{"formula": "hydroxylated monoclinic ZrO2(001) with 7.5×10¹⁴ bridging OH/cm², after adsorbing 3.7×10¹⁴ HF/cm²", "case": "cell area 1.07 nm²", "xc": "r2SCAN+rVV10", "nbb,broken per simulation cell": 0}
{"formula": "diamond(100)-(2×1), with one H on each dimer atom", "case": "etch step (*C)2(*CH)CH + H2O(g) → (*C)(*CH)CH(OH) + *CH (H2O breaking the C-C back bond), in-plane cell area of 1.01 nm²", "xc": "RPBE//r2SCAN+rVV10", "remark": "not checked against measurements", "adsorption energy of the pre-reaction complex (negative if exothermic) [eV]": 0.06, "ΔE (separated reactants → product) [eV]": 4.10}
{"formula": "baddeleyite-type HfO2", "case": "W_Hf–C_O complex, q = 0, 3-fold coordinated O site, host O–Hf bond lengths 2.04–2.14 Å", "xc": "DFT-r2SCAN", "O Bader charge averaged over 2 atoms of the type with the higher signed value among 2 types 3.6 Å from the defect center [e]": -1.29}
{"formula": "Ru", "sg": "Fm-3m, no. 225", "case": "under isotropic tensile stress", "xc": "DFT-r2SCAN", "remark": "run without spin, though a magnetic state lies lower at the highest stress; past the first instability in r2SCAN", "mean stress σm in hydrostatic tension at 4% mean normal strain [GPa]": 29.3, "mean stress σm in hydrostatic tension at 6% mean normal strain [GPa]": 37.8, "mean stress σm in hydrostatic tension at 8% mean normal strain [GPa]": 43.4, "mean stress σm in hydrostatic tension at 10% mean normal strain [GPa]": 46.7, "mean stress σm in hydrostatic tension at 12% mean normal strain [GPa]": 48.4, "mean stress σm in hydrostatic tension at 14% mean normal strain [GPa]": 48.8}
{"formula": "B1 TaC", "case": "P_Ta", "xc": "DFT-PBEsol", "remark": "not checked against measurements", "ΔEf at a hydrostatic volume change ΔV/V0 = -1.5% [meV]": -110, "ΔEf at a hydrostatic volume change ΔV/V0 = +1.5% [meV]": 97, "formation energy relative to the unstrained crystal at -2% biaxial strain in the (001) plane [meV]": -312, "formation energy relative to the unstrained crystal at +2% biaxial strain in the (001) plane [meV]": 177, "ΔEf at -1% strain under uniaxial stress along [100] [meV]": -57, "ΔEf at +1% strain under uniaxial stress along [100] [meV]": 42}
{"formula": "bare (110) surface of RuAl", "case": "ordered monolayer of the phosphonic acid C11H23O3P (R-PO(OH)2 → RPO3H* + ½ H2, R = undec-10-enyl), packing density 3.99 molecules/nm², 1 per supercell", "xc": "rev-vdW-DF2", "remark": "not checked against measurements; r2SCAN+rVV10's magnetism here may be an artefact", "reaction energy per molecule relative to the uncoated surface and gas-phase molecules (negative = favorable) [eV]": -2.71, "grafting energy per unit area from the vapour onto the ungrafted surface (negative = favourable) [eV/nm²]": -10.8, "surface work function prior to functionalisation [eV]": 4.95}
{"formula": "reaction AlH(CH3)2* → AlH(CH3)* + CH3* on Al-terminated θ-CuAl2(001) precovered with 3.8 (Cp) per nm²", "case": "A = 1.83 nm²", "xc": "harmonic transition-state theory on rev-vdW-DF2", "remark": "this method missed its lab check on clean surfaces' barriers; the surface itself rearranges; an adsorbed state may be short-lived; the barrier may be far too high, as the path may not begin at the reactant's lowest pose; the saddle has no imaginary mode on a rigid slab; the layer rearranges into a higher form than its reference, and a lower one may exist; the search may have missed a lower arrangement of the layer", "log10 of the forward rate constant in s⁻¹ at 200 °C": -3.6, "log10 of the forward rate constant in s⁻¹ at 300 °C": -1.1, "log10 of the forward rate constant in s⁻¹ at 400 °C": 0.6, "log10 of the reverse rate coefficient in s⁻¹ per surface site at 300 °C, for unit coverages of the reacting species": 9.1}
{"formula": "hydroxylated rutile SnO2(110), with 4.7 terminal OH and 4.7 bridging OH per nm²", "case": "ordered monolayer of the aminosilane C16H37NSi (O-H* + R-SiMe2(NMe2) → O-SiMe2R* + HNMe2, R = dodecyl), packing density 3.11 molecules/nm², 2 per supercell", "xc": "optB88-vdW on rev-vdW-DF2 geometries", "remark": "not checked against measurements; sensitive to the slab's thickness", "reaction energy per molecule relative to the uncoated surface and gas-phase molecules (negative = favorable) [eV]": -1.63}
{"formula": "α-cristobalite SiO2(101) with 4.9 single silanols per nm²", "case": "band of the bend of SH bonded to Hf (one mode per cell) at the reacting site after the step O-HfI3* + H2S → O-HfI2(SH)* + HI (earlier: HfI4 binds at O-H and loses I as HI), 1.6 nm² cell", "xc": "r2SCAN+rVV10", "remark": "such values missed their lab check in r2SCAN+rVV10; the product may have lower forms", "harmonic wavenumber [cm^-1]": 616, "ω_harm (D in place of H) [cm^-1]": 447}
{"formula": "amorphous oxide with a metal composition of In:Ga:Zn = 5:1:6", "case": "In atom (bonded to 5 O; 2.63 Å from the defect) at an O vacancy with one H 2.1 Å away (charge -1; as H on metal; the missing O was bonded to 2 In and 2 Zn; the metals nearest to the vacant site are In at 1.4 Å, Zn at 2.2 Å, Zn at 2.6 Å, Zn at 2.7 Å and In at 2.7 Å)", "xc": "HSE06 on r2SCAN geometries", "remark": "such values missed their lab check, which had only other elements; a learned potential made the glass; the structure isn't a minimum in HSE06; it may ionize in a larger cell; metals trap two of the electrons, and in HSE06 such forms are almost never as stable as charge +1", "¹¹⁵In NMR quadrupolar coupling parameter C_Q [MHz]": -235}
{"formula": "a single C adatom on bare WC(0001), ending in W", "xc": "r2SCAN+rVV10", "d_min(adatom–W) at the saddle point of the lowest-energy hopping path [Å]": 1.93, "height above the topmost atom of the clean surface at the saddle point of the lowest-barrier hop [Å]": 1.18, "Bader charge at the saddle point of the lowest-barrier hop [e]": -1.32, "unsigned Hirshfeld spin moment of the adatom in the transition state for the easiest hop [μ_B]": 0.00}
{"formula": "CHF3/Pd(111), clean surface", "case": "adsorbed without dissociation, 0.95/nm²", "xc": "r2SCAN+rVV10", "adsorption-induced deformation energy of the surface [eV]": 0.00, "adsorbate distortion energy [eV]": 0.00, "adsorbate-surface interaction energy E_int at the adsorbed geometry [eV]": -0.32, "nonlocal correlation contribution to the adsorption energy (dispersion) [eV]": -0.20, "ZPE change on adsorption [eV]": 0.00, "highest-frequency harmonic mode of the adsorbate [cm^-1]": 3000}
{"formula": "water attack on cluster-modeled GaSb (GaCl2(H2O)-SbH2) with Ga-Sb bond rupture in aqueous solution", "case": "hydrolysis in pure water, 3 additional explicit water molecules", "xc": "ωB97M-V/SMD//B3LYP-D4", "remark": "this method missed its lab check; no saddle was found, so a constrained structure stands in for it; includes the metal's uptake of water; the metal may hold too few waters", "electronic energy of the gallium–antimony bond cleavage transition state (TS2) referenced to the infinitely separated reactants [kJ/mol]": 27.0}
{"formula": "zircon-type ZrSiO4", "case": "Vac_Zr–F_O complex, ground-state structure at each charge state q", "xc": "DFT-HSE06", "remark": "not checked against measurements", "lowest eigenvalue of the elastic dipole tensor in charge state -1, with the Fermi level at the VBM (positive for lattice expansion) [eV]": -0.1, "intermediate principal component of the defect elastic dipole in charge state -1, Fermi energy at the valence-band maximum, positive for a defect that expands the host [eV]": 10.0, "elastic dipole tensor, max. principal value (q = -1, EF at VBM, > 0 for expansion) [eV]": 16.6}
{"formula": "H/β-Si3N4(0001) (reconstructed, no other adsorbates, H coverage 18.7 nm⁻²)", "case": "cell area 1.50 nm²", "xc": "HSE06//r2SCAN+rVV10", "remark": "a rebuilt layer, which a real surface needn't reach", "VBM of the upper half of the slab vs. vacuum [eV]": -5.93, "conduction band edge of the slab's upper half on the absolute (vacuum) scale [eV]": -0.70}
{"formula": "Al6Re", "sg": "Cmcm, no. 63", "case": "0.2 atomic percent excess aluminum", "xc": "RPBE + dilute-defect thermodynamics", "remark": "the same calculation in r2SCAN missed its lab check on diffusion in compounds", "Q_eff (E_f + Em) for diffusion via Al vacancies, ∥ a, 300 °C [eV]": 2.00, "Q_eff (E_f + Em) for diffusion via Al interstitials, ∥ a, 300 °C [eV]": 1.74}
{"formula": "α-Al2O3(0001) bearing 15.3 bridging OH per nm² (hydroxylated)", "case": "reaction O-H* + TaF5 → O-TaF4* + HF (first ligand exchange), simulation cell of area 1.37 nm²", "xc": "transition-state theory on RPBE//r2SCAN+rVV10", "remark": "r2SCAN+rVV10 missed its lab check on barriers", "common logarithm of the rate coefficient in s⁻¹ for reaction from the adsorbed state at T = 100 °C": -3.9, "common logarithm of the rate coefficient in s⁻¹ for reaction from the adsorbed state at T = 200 °C": -0.7, "common logarithm of the rate coefficient in s⁻¹ for reaction from the adsorbed state at T = 300 °C": 1.3, "common logarithm of the rate coefficient in s⁻¹ for reaction from the adsorbed state at T = 400 °C": 2.8}
{"formula": "unmodified copper (110)", "case": "ordered monolayer of the carboxylic acid C13H26O2 (R-COOH → RCOO* + ½ H2, R = dodecyl)", "xc": "r2SCAN+rVV10 on rev-vdW-DF2 geometries", "remark": "not checked against measurements; a thicker slab binds a little more weakly; a small difference, which magnifies errors", "reaction energy ΔEr per molecule inserted into the monolayer (from 3.72 to 4.46 molecules/nm², negative if downhill) [eV]": -2.6, "reaction energy ΔEr per molecule inserted into the monolayer (from 4.46 to 5.58 molecules/nm², negative if downhill) [eV]": -2.2}
{"formula": "gaseous Ti(C5Me5)H2", "case": "name: dihydrido(pentamethylcyclopentadienyl)titanium", "xc": "ωB97M-V//ωB97X-D3(BJ)", "remark": "not checked against measurements", "adiabatic IE [eV]": 6.58}
{"formula": "zinc blende BN", "case": "Vac_N–Si_B complex, charge +1, spin 1/2, about Cs symmetry, nucleus: B with 4 N at 1.54 to 1.57 Å, 2.54 Å from the atom with the most spin, mean of 2 alike", "xc": "PBEsol on HSE06 geometries", "¹¹B isotropic HFCC [MHz]": 5.47, "¹¹B anisotropic hyperfine constant b (A∥ = a + 2b) [MHz]": 0.82, "e²qQ/h for ¹¹B [MHz]": -0.26, "atomic spin population (Voronoi partitioning) [electrons]": 0.005}
{"formula": "amorphous indium-zinc oxide (1:5 In:Zn)", "case": "O atom (neighbours Zn at 1.88 Å (which has 3 O), Zn at 1.90 Å (4 O), Zn at 1.92 Å (4 O); 3.35 Å from the defect) at an O vacancy (charge 0; the missing O was bonded to 4 Zn; nearest metals Zn at 1.6 Å, Zn at 1.7 Å, Zn at 1.8 Å, Zn at 2.0 Å and Zn at 3.4 Å)", "xc": "DFT-r2SCAN", "remark": "not checked against measurements; a learned potential made the glass; with the core hole its sign may differ", "ΔEB(O 1s, initial state) with respect to the pristine-film O average [eV]": -0.47, "O 1s BE shift (initial state only, same atom, defective minus pristine) [eV]": -0.67}
{"formula": "amorphous oxide with a metal composition of In:Ga:Zn = 1:1:2", "case": "Zn atom (bonded to 4 O at 1.94 to 2.08 Å), melt-quench model no. 7, without defects", "xc": "LAK on r2SCAN geometries", "remark": "such values missed their lab check; a learned potential made the glass", "C_Q(⁶⁷Zn) [MHz]": 34.7}
{"formula": "bare MgO(100)", "case": "etch step SOCl2(g) → Cl (on 1 Mg) + SOCl (on 2 Mg and 1 O), with the surface's Mg-O parted (SOCl2 breaking its S-Cl bond), 1.41 nm² cell", "xc": "transition-state theory on r2SCAN+rVV10", "remark": "not checked against measurements; a lower path may exist", "decadic logarithm of the barrier-crossing frequency per vacant site in s⁻¹ from the gas at 1 Torr and 250 °C": 0.5, "decadic logarithm of the barrier-crossing frequency per vacant site in s⁻¹ from the gas at 1 Torr and 600 °C": 0.6, "common logarithm of the rate coefficient in s⁻¹ for crossing the barrier from the adsorbed state at 25 °C": 0.2, "common logarithm of the rate coefficient in s⁻¹ for crossing the barrier from the adsorbed state at 250 °C": 5.4, "common logarithm of the rate coefficient in s⁻¹ for crossing the barrier from the adsorbed state at 600 °C": 8.1}
{"formula": "bare Re(0001)", "case": "ordered monolayer of the carboxylic acid C19H38O2 (R-COOH → RCOO* + ½ H2, R = octadecyl)", "xc": "BEEF-vdW on rev-vdW-DF2 geometries", "remark": "this kind of calculation missed its lab check", "surface coverage that minimizes the energy per molecule (out of 3.81, 4.36 and 5.08) [molecules/nm²]": 3.81}